Calculated properties

the aqueous reaction HCl + Sn(OH)(CH3)2(OSn(OH)2(CH3)) → SnCl(OH)(CH3)2 + Sn(OH)3(CH3), undissociated molecules at 1 mol/L in pure water, no explicit solvent
functional: ωB97M-V/C-PCM//B3LYP-D4
remark: checked against only a few measurements
free-energy change ΔG from reactants to products at 25 °C: -72.4 kJ/mol

DB_In (back bonds to 2 P + 1 O) near the Al2O3/InP interface on the In-terminated (001) face of InP, 0.4 Å into the InP from interface 2, the lower cation-terminated (001) face of InP against Al2O3, total charge 0, reaction: In• + NH3 → In-NH2 + H
functional: LC-ωPBE
remark: one path at one site in one model; the released atom ends up bonded, not free; not checked against measurements
backward barrier: 0.96 eV

amorphous InGaZnO4 with a surface OH density of 6.9 nm⁻², Ti atom (in Cl2HOTi; bonded to O and 2 Cl, and to 2 O of the surface) of the adsorbed product of the step O-TiCl3* + H2O → O-TiCl2(OH)* + HCl (earlier: TiCl4 binds at O-H and loses Cl as HCl), θ = 0.86 nm⁻²
functional: r2SCAN ΔSCF on r2SCAN+rVV10 geometries
remark: not checked against measurements; one small patch, and a learned potential made the glass; the surface is metastable, as it has a lower form; the product may have lower forms; less sure for a transition metal in a compound
Ti 2p3/2 initial-state shift vs. Ti bound to 4 Cl in TiCl4(g): -1.17 eV

amorphous gallium-zinc oxide (1:5 Ga:Zn), Zn atom (bonded to 4 O; 3.57 Å from the defect) at an O vacancy (charge 0; the missing O was bonded to 1 Ga and 2 Zn; nearest metals Ga at 1.5 Å, Zn at 1.5 Å, Zn at 2.2 Å, Zn at 3.2 Å and Zn at 3.6 Å)
functional: DFT-r2SCAN
remark: not checked against measurements; a learned potential made the glass; with the core hole its sign may differ
initial-state Zn 1s binding energy relative to the average for zinc in the defect-free film: 0.38 eV
defect-induced initial-state shift in the Zn 1s binding energy of the same atom: 0.05 eV

unmodified cobalt (0001), ordered monolayer of the amine C10H6F17N (R-NH2 → RNH2*, R = 1H,1H,2H,2H-perfluorodecyl), 1-molecule cell, 2.72 molecules/nm²
functional: optB88-vdW on rev-vdW-DF2 geometries
remark: not checked against measurements
reaction energy per molecule relative to the uncoated surface and gas-phase molecules (negative = favorable): -2.07 eV

AlN (aluminum nitride), interstitial O atom, total spin moment of 1 μB in the +1 charge state and 0 μB in the 0 charge state
functional: DFT-HSE06
remark: the same atoms are lower as another defect; such values missed their lab check
effective mode energy in charge state +1, one-dimensional +1/0 configuration coordinate: 40 meV
Franck–Condon energy E_FC in final charge state 0, from the ground-state geometry of initial charge state +1: 1.34 eV
mean number of phonons emitted (Huang–Rhys factor) on relaxing in charge state 0 from the charge +1 geometry: 24
effective mode energy in charge state 0, one-dimensional +1/0 configuration coordinate: 52 meV
FWHM at 0 K of the luminescence from electron capture by a centre of charge +1: 0.47 eV

gas-phase reaction Fe(CO)4(PF3) → Fe(CO)4 + PF3
functional: ωB97M-V//PBE0-D3(BJ)
remark: this method missed its lab check; unsure, as CCSD(T) disagrees; a ground state's spin is unsure
Δ_rG (700 K, 1 bar): -1 kJ/mol

HfN in Fm-3m, cleavage on the (111) plane, cut between atomic planes 1.31 Å apart, with N outermost on one side and Hf on the other
functional: r2SCAN+rVV10 on r2SCAN geometries
remark: not checked against measurements; r2SCAN probably overstates the clean faces' magnetism
ideal work of separation to form two surfaces relaxed with (1×1) periodicity: 6.05 J m-2
unrelaxed work of separation (both surfaces combined): 9.99 J m-2
peak cohesive stress in unrelaxed cleavage, approximated by the stress at r2SCAN's peak-stress opening: 58.3 GPa

gaseous ScCl2(NEt2), name: dichloro(diethylamido)scandium
functional: ωB97X-D3(BJ)
distance from the scandium centre to a ligand chlorine atom: 2.318 Å
distance between the scandium and nitrogen atoms: 1.940 Å
θ(Cl–Sc–Cl): 124 degrees
Cl–Sc–N valence angle: 117 degrees

amorphous indium-zinc oxide (2:1 In:Zn), In atom (bonded to 6 O; to 5 O without the defect; 3.61 Å from the defect) at an O vacancy (charge 0; the missing O was bonded to 3 In and 1 Zn; nearest metals In at 1.2 Å, In at 2.2 Å, In at 2.4 Å, Zn at 2.6 Å and In at 3.6 Å)
functional: DFT-r2SCAN
remark: not checked against measurements; a learned potential made the glass; it may ionize in a larger cell; with the core hole its sign may differ
initial-state In 1s binding energy relative to the average for indium in the defect-free film: 0.03 eV
defect-induced initial-state shift in the In 1s binding energy of the same atom: 0.01 eV

beryllium-doped cubic BN (space group F-43m), 3.12% B-site substitution, 2.7×10²¹ cm⁻³, neutral dopants arranged periodically, fixed undoped r2SCAN cell, without spin-orbit interaction
functional: LAK on r2SCAN geometries
remark: not checked against measurements
ratio of free-hole concentration to dopant concentration: 1

SiO2(101) surface (α-cristobalite) bearing 4.9 OH/nm² as single silanols, reaction O-V(NEtMe)3* → O-V(NEtMe)(NMeCHMe)* + HNEtMe (hydrogen transfer between ligands; following O-H* + V(NEtMe)4 → O-V(NEtMe)3* + HNEtMe; the grafted V is bonded to one O of the surface), cell cross-section 1.63 nm² parallel to the surface
functional: rev-vdW-DF2//r2SCAN+rVV10
remark: not checked against measurements
reaction energy to the separated products: 1.75 eV
energy of reaction to the separated products, best of the sites examined: 1.64 eV
surface reaction energy excluding product desorption: 0.87 eV
product desorption energy: 0.88 eV

bulk HfF4 in C2/c, etch reaction HfF4(s) + en(g) → HfF4(en)(g) (en = ethylenediamine)
functional: RPBE//r2SCAN+rVV10
remark: only r2SCAN+rVV10 has a lab check's verdict
overall reaction energy, normalized per atom removed: -0.71 eV

intermediate of the gas-phase ligand exchange Ni(EtCp)2 + Al(CH3)3 → Ni(EtCp)(CH3) + Al(EtCp)(CH3)2, on the triplet surface, with both reactant-side and product-side bonds
functional: PBE0-D3(BJ)//ωB97X-D3(BJ)
remark: not checked against measurements
ΔH(298 K) relative to separated reactants: 2.5 kJ/mol

ferroelectric o-phase (Pca21) ZrO2 (111) layer between two grounded Ru (0001) contacts, 6 cation planes thick, hcp Ru strained to fit the film, abrupt single-domain model, polarization counted from cubic fluorite, with 1/2 O added and 1/2 H added for each outermost cation at its top interface, polarized toward the top interface, at the interface that the polarization points toward
functional: r2SCAN+rVV10
remark: not checked against measurements; the film reconstructed here
Zr(film)–Ru(electrode) contacts per unit interface area: 28.4 per nm²
min. contact length (film Zr to electrode Ru): 3.09 Å
average Zr(film)–Ru(electrode) contact distance: 3.52 Å

Si–Si bond of the Si cluster SiH(SiH3)F–SiH3 oxidized by aqueous CH3C(O)OOH in the presence of HF, 3 additional explicit water molecules, 1 M preassociated etchant, stepwise oxidation
functional: LC-ωPBE-D3(BJ)/SMD//B3LYP-D4
remark: this method missed its lab check
reactant-complex free energy at 25 °C, referenced to the free reactants: 25.9 kJ/mol
relative Gibbs energy of the intermediate adduct (25 °C, separated reactants taken as zero): 35.7 kJ/mol
relative Gibbs energy of TS2 at 25 °C (forming Si–O, breaking Si–Si and O–O, 3 H transfers, separated reactants = 0): 96.5 kJ/mol
ΔG of the product complex vs. separated reactants (25 °C): -505.8 kJ/mol

V_O with 2 added F near the a-SiO2/a-InGaZnO4 interface, in the amorphous SiO2, 0.3 Å away from interface 1
functional: TASK
remark: one site in one model; one charge is only metastable; its depth differs with its charge; the same calculation in HSE06 missed its lab check
thermodynamic charge-state transition energy (+1/0) measured from the valence band top of amorphous InGaZnO4: -0.45 eV

hydroxylated wurtzite ZnO(10-10), with 3.0 terminal OH, 3.0 bridging OH and 3.0 H2O per nm² of surface, O atom (in C2H3O2; bonded to C; accepting 2 H bonds from O) of reacted acetic acid (split into C2H3O2 (on Zn) and H (on O)), θ = 0.75 nm⁻²
functional: r2SCAN ΔSCF on r2SCAN+rVV10 geometries
remark: other products may be lower
E_B(O 1s) (adsorbate-free surface E_vac = 0, calibrated to one experimental line): 536.44 eV
O 1s binding energy shift relative to the substrate peak: 1.49 eV
ΔBE_initial(O 1s) vs. substrate peak: 0.16 eV
final-state relaxation term in BE(O 1s) − BE(substrate O 1s): 1.33 eV

cubic boron arsenide in #216, pair made of Si incorporated on the B sublattice and an interstitial H atom, charge 0, C3v symmetry, local vibrational mode: the 3rd highest of 4, mostly of atoms other than the defect's H, 2-fold degenerate, in a phonon gap
functional: RPBE at r2SCAN's lattice
remark: its lab check passed, but had no case like this
harmonic vibrational frequency (64-site supercell, single k-point): 509 cm^-1

bare, unpassivated (111) Cu2O, surface Cu atom (bonded to O; 3.0 Å below the adsorbate-free surface's top heavy atom; one of 3 alike) beside reacted GaEt3 (split into C4H10Ga (on O) and C2H5CuO (with CuO from the slab, with no bond to the surface)), θ = 0.81 nm⁻²
functional: PBEsol ΔSCF on r2SCAN+rVV10 geometries
remark: its lab check passed, but had no case like this; another termination may be more stable; the surface is metastable, as it has a lower form; includes a rearrangement of the slab; its calibration, in a metal, may not carry over; other products may be lower; less sure for a transition metal in a compound
E_B(Cu 2p3/2) (adsorbate-free surface E_vac = 0, calibrated to one experimental line): 937.33 eV

extra Ge atom in porous organosilicate glass (SiCOH) with two methyl groups to three Si, E_F at midgap
functional: r2SCAN+rVV10 on r2SCAN geometries
remark: not checked against measurements; the glass is a bond-switching model; no lower charge was tried
minimum-energy charge state q: 0.00 e

amorphous In-Ga-Zn oxide (In:Ga:Zn = 1:3:6), O atom (bonded to 1 In, 2 Ga and 1 Zn; 3.63 Å from the defect) at interstitial H (charge -1; as H on metal; nearest metals Zn at 1.7 Å, Zn at 1.7 Å, Ga at 2.9 Å, Zn at 3.1 Å and Ga at 3.4 Å)
functional: HSE06 on r2SCAN geometries
remark: such values missed their lab check; a learned potential made the glass; usually not the lowest form at this charge
oxygen-17 quadrupolar coupling C_Q: -2.22 MHz

a 5-layer stack of InSe in AbbA BccB CaaC AbbA CaaC stacking, sites lettered from the bottom, anions in capitals
functional: optB86b-vdW
remark: not checked against measurements
VBM relative to the vacuum level above: -5.561 eV
E_C − E_vac,top: -4.969 eV

Al0.67Sc0.33N in the NaCl (B1) structure containing 8.33% magnesium and 8.33% silicon on the metal sites, relaxed lattice parameters and positions (zero stress), one Al24Sc16Si4Mg4N48 SQS, no configurational averaging
functional: HSE06 on r2SCAN+rVV10 geometries
remark: the same calculation in r2SCAN+rVV10 missed its lab check
relative energy with respect to the wurtzite phase: 140.3 meV per formula unit

wz-AlN:Mg,Ge with 25% Mg and 25% Ge as percentages of all cation sites, 0 GPa, one Al24Mg12Ge12N48 quasirandom supercell, spatially uniform +P to −P switching through P6_3/mmc
functional: DFT (LDA)
remark: the same calculation in r2SCAN+rVV10 missed its lab check; real films switch at far lower fields
intrinsic coercive field from the maximum slope of the switching path, forward: 30.4 MV/cm
intrinsic coercive field from the maximum slope of the switching path, backward: 27.8 MV/cm

fluorinated α-Al2O3(0001), with 15.3 F per nm², ligand transfer F* + AlCl(CH3)2 → CH3* + AlFCl(CH3), which hands CH3 to a top Al atom (originally bonded to 3 O and 3 F; already with 1 CH3 in place of as many F), 1.37 nm² cell
functional: r2SCAN+rVV10
zero-point energy change upon adsorption prior to reaction: 0.02 eV

fluorinated bixbyite In2O3(111), with 3.4 bridging F per nm², F atom (in F5Mo; bonded to Mo; one of 3 alike) of reacted MoF6 (split into F5MoO (with O from the slab, on In) and F (on In)), coverage 0.56 per nm²
functional: r2SCAN ΔSCF on r2SCAN+rVV10 geometries
remark: not checked against measurements; other products may be lower; less sure, as electrons probably drifted into a level that the hole pulls down
E_B(F 1s) − E_B(F 1s, F bonded to Mo in MoF6 gas): -1.91 eV
electronic relaxation part of the fluorine 1s XPS shift, referenced to F attached to Mo in MoF6 vapour: -1.13 eV

β-silicon nitride in #176, pair made of C incorporated on the Si sublattice and the N vacancy, N sublattice position coordinated by 3 Si atoms, mean separation 1.73 Å, total spin magnetization 0 μB (charge state +3), 1 μB (charge state +2)
functional: HISS
remark: one charge is never the lowest (negative U); such values missed their lab check
Franck–Condon energy E_FC in final charge state +3, from the ground-state geometry of initial charge state +2: 2.11 eV
mean number of phonons emitted (Huang–Rhys factor) on relaxing in charge state +3 from the charge +2 geometry: 65
effective mode energy in charge state +3, one-dimensional +3/+2 configuration coordinate: 30 meV
Franck–Condon energy E_FC in final charge state +2, from the ground-state geometry of initial charge state +3: 1.90 eV
mean number of phonons emitted (Huang–Rhys factor) on relaxing in charge state +2 from the charge +3 geometry: 46
effective mode energy in charge state +2, one-dimensional +3/+2 configuration coordinate: 38 meV

single O atom inserted into amorphous VN, begun with parallel moments, in one cell, at the most stable site, with nearby atoms V 1.96, V 1.98, V 2.01, V 2.10 Å away, without zero-point energy
functional: r2SCAN on rescaled PBEsol geometries
remark: not checked against measurements; this functional tends to overestimate metals' moments; a most stable site has a host atom moved to another place, and a lower one may have been missed; a learned potential made the glass
E_sol (most stable site, per atom, vs. triplet O2 gas): -3.61 eV

rutile GeO2 (P42/mnm) with Ti/(Ti+Ge) = 2.08% (7.5×10²⁰ cm⁻³), neutral dopants arranged periodically, fixed undoped r2SCAN cell, without spin-orbit interaction
functional: LAK on r2SCAN geometries
remark: not checked against measurements
mean position of the second-lowest Ti d resonance in the conduction band with respect to the valence band top: 5.86 eV
lower band edge of the next-to-lowest Ti d level inside the conduction band, above E_V: 5.54 eV
E_top(second-lowest Ti d level, in CB) − E_VBM: 6.20 eV
occupation of the second-lowest conduction-band Ti d level: 0.0 %
Ti-projected weight of the second-lowest Ti d level within the conduction band: 38 %

gaseous YCp2(SiH3), name: bis(cyclopentadienyl)(silyl)yttrium
functional: binary-encounter-Bethe (BEB) theory on G0W0 levels//ωB97X-D3(BJ)
remark: not checked against measurements
ionization rate constant K_iz for Maxwellian electrons at T_e = 2 eV: 1.9e-15 m³/s
ionization rate constant K_iz for Maxwellian electrons at T_e = 3 eV: 1.2e-14 m³/s
ionization rate constant K_iz for Maxwellian electrons at T_e = 5 eV: 6.2e-14 m³/s
ionization rate constant K_iz for Maxwellian electrons at T_e = 10 eV: 2.7e-13 m³/s

H-terminated Si(001)-(2×1), band of the rock of SiH2 bonded to two Si (mixed with the rock of GeH2 bonded to two Si; one mode per cell) at the reacting site before the step H* + H* → H2(g) (with one atom from each of two neighbouring top atoms that aren't dimerised (SiH-H and GeH-H); each site atom also has an outer H), cell covering 2.4 square nanometres
functional: DFT-PBEsol
remark: not checked against measurements; less sure, as it couples to atoms that were held
surface-normal component of the infrared intensity per cell: 0.1 km/mol